Computed values

According to VASP (PBEsol, Makov-Payne), the complex of one La impurity and an adjacent vacancy (CN = 4 vacant site) in polar-phase HfO2 with Δμ(O) = −2 eV has an energy depth of the first captured electron of 1.50 eV, an optical trap depth of the first electron of 2.65 eV and a U_eff of 0.301 eV.